Simulation summary

According to r2SCAN, Ac2NiPdIn (Amm2, no. 38) has a G of 25 GPa and a tensile modulus of 66 GPa.
According to PBEsol, NiPdPb3 (Pnma) has a G of 25 GPa and a tensile modulus of 69 GPa.
According to r2SCAN+rVV10, Gd2YO3BrF2 (P-3m1) has an atomic volume of 16.2 Å^3/atom.
According to r2SCAN, the (02-23) surface of Na4Ag4GaAl7O16 (P3m1) has a surface energy γ of 1.12 J/m2.
According to r2SCAN, a neutral O vacancy in scheelite-type SrMoO4 (I41/a) (O-rich) has a ΔE_f of 5.39 eV.
At the HSE06 level, NaBa5(BO3)3Te (I4cm, no. 108) shows an atomic volume of 18.7 Å^3/atom.
At the r2SCAN level, HfMoB2C (P-6m2, no. 187) (rich: C) shows a γ (most stable face and termination, C-rich limit) of 2.47 J/m2 and a work function of the most stable termination of the lowest-energy surface in the C-rich limit of 5.12 eV.
At the PBEsol level, LaAc2GaN3 (P21, no. 4) shows a D_calc of 8.60 g/cm^3, an energy relative to the most stable decomposition products of 10 meV per atom and a total DOS at the Fermi energy of 0.06 per eV per atom.
At the r2SCAN level, Mo6Hg (P4/nmm, no. 129) shows an average surface energy of the equilibrium crystal shape of 1.05 J/m2, a dominant facet family's share of the equilibrium crystal shape (ECS) area of 71 %, an equilibrium crystal shape (ECS) flatness of 4.72, an elongation ratio of the Wulff shape of 1, a sphericity of the Wulff shape of 0.63 and a formation energy of a 5 nm nanoparticle of 0.341 eV per atom.
At the r2SCAN+rVV10 level, ZnBe3Se4 (I-42m) shows a minimum energy separation to the next conduction band for states near the CBM of 0.00 eV, a minimum directional electron effective mass of 0.33 m_e, a largest principal value of the conduction-band effective mass tensor of 0.82 m_e, a splitting between the spin-up and spin-down conduction band minima of 0.00 eV, an energy separation to the next conduction band at the CBM of 0.74 eV and a minimum splitting between the top two valence bands near the VBM of 0.00 eV.
At the HSE06 level, Li2Mo3S4 (P-1, no. 2) shows a calculated VBM–CBM gap of 2.11 eV.
According to r2SCAN, Ta4Pt5Sn5 (I-4, no. 82) has an atomic volume of 21.5 Å^3/atom.
According to r2SCAN, Mo3O2S4 (Cm, no. 8) has a bulk elastic modulus of 45 GPa.
At the r2SCAN level, a (210)-oriented surface of MnAl2GeN4 (Pmn21, no. 31) shows a surface energy γ of 2.02 J/m2.
According to r2SCAN+rVV10, MgZn2Cl6 (C2/c, no. 15) has a G of 14 GPa and a tensile modulus of 36 GPa.
According to r2SCAN+rVV10, LiAg2SbS4 (I-4, no. 82) has a formation energy from the elements of -0.43 eV per atom.
According to r2SCAN, wurtzite-derived Zn2SbN3 (Cmc21, no. 36) has a formation energy from the elements of 0.02 eV per atom.
According to HSE06, BaLaAlTiO6 (F-43m, no. 216) has a calculated minimum vertical gap between the valence and conduction bands of 4.43 eV and a calculated electronic band gap E_g with SOC included of 4.42 eV.
At the r2SCAN+rVV10 level, the (0001) surface of InTaSe2 (P-6m2) shows a surface energy γ of 0.38 J/m2.
At the PBEsol level, a (110)-oriented surface of Y3Ni2RhSb3 (Imm2, no. 44) (NM calculation) shows a vacuum work function of 3.78 eV.
At the r2SCAN level, a (210)-oriented surface of orthorhombic PtSi (Pnma, no. 62) shows a vacuum work function of 5.23 eV. Measurements on PtSi (Pnma) find a work function of 5.4 eV (300 K).
At the r2SCAN level, the (110) surface of SrRuSn4 (I4/mcm) shows a surface energy γ of 0.76 J/m2.
At the r2SCAN+rVV10 level, ordered FeAs0.5P1.5 (Pm, no. 6) shows a bulk elastic modulus of 182 GPa.
At the r2SCAN+rVV10 level, ordered Na1.5Li1.5Sb (P3m1, no. 156) shows a net spin moment of 0.00 μ_B/atom.
At the PBEsol level, WRe4C3 (P-6m2, no. 187) shows a bulk elastic modulus of 424 GPa.
According to r2SCAN, AlSiCN (Pmn21) has a formation energy from the elements of -0.91 eV per atom.
According to r2SCAN+U+rVV10, Na2Cu(SO4)2 (P-1, no. 2) has an atomic volume of 12.7 Å^3/atom.
At the r2SCAN level, Hf5TiC6 (P4/mmm, no. 123) shows an atomic volume of 12.2 Å^3/atom.
According to r2SCAN, Mg3In36CrN40 (Pm, no. 6) has a net spin moment of 0.00 μ_B/atom.
At the r2SCAN+rVV10 level, In4HfSe2S6 (R3m) shows an atomic volume of 24.1 Å^3/atom.
At the r2SCAN level, ZrOsP (P-62m, no. 189) shows a D_calc of 11.27 g/cm^3, an energy relative to the most stable decomposition products of 26 meV per atom, an E_coh per atom of 6.74 eV per atom and a total DOS at the Fermi energy of 0.67 per eV per atom.
At the HSEsol level, Sc23TaTe12S24 (Pmm2) shows a calculated VBM–CBM gap of 0.51 eV.